Calculated properties

Meep, on r2SCAN with the gap of HSE06 run on Sr8Bi4H2O [I4/mmm] finished: wire grid's extinction ratio at 248 nm = 24.6 dB, wire grid's transmittance at 248 nm = 44 %
Meep, on r2SCAN+U run on Ruddlesden–Popper O7Sr3V2, gap: own, wavelength: 248, period: 100, width: 30, height: 150 finished: wire grid's extinction ratio at 248 nm = 19.5 dB, wire grid's transmittance at 248 nm = 49 %
Meep, on r2SCAN with the gap of HSE06 run on Bi4F2OSr8 [I4/mmm] finished: wire grid's extinction ratio at 248 nm = 24.5 dB, wire grid's transmittance at 248 nm = 44 %
Meep, on r2SCAN+U with the gap of HSE06 run on monoclinic CoO6V2 finished: wire grid's extinction ratio at 248 nm = 48.8 dB, wire grid's transmittance at 248 nm = 42 %
Meep, on r2SCAN+rVV10 run on InSb2Te [P4/mmm] finished: wire grid's extinction ratio at 248 nm = 13.9 dB, wire grid's transmittance at 248 nm = 40 %
Meep, on r2SCAN with the gap of HSE06 run on BiO7Sr4 [P2_1] finished: wire grid's extinction ratio at 248 nm = 8.6 dB, wire grid's transmittance at 248 nm = 69 %
Meep, on r2SCAN+U with the gap of HSE06 run on MgO5V2 [Cmcm] finished: wire grid's extinction ratio at 248 nm = 2.0 dB, wire grid's transmittance at 248 nm = 92 %
Meep, on r2SCAN+rVV10 with the gap of HSE06 run on AuSbTe [C2/c] finished: wire grid's extinction ratio at 248 nm = 21.8 dB, wire grid's transmittance at 248 nm = 48 %
Meep, on r2SCAN+U with the gap of HSE06 run on brannerite-type MgO6V2 finished: wire grid's extinction ratio at 248 nm = 34.8 dB, wire grid's transmittance at 248 nm = 36 %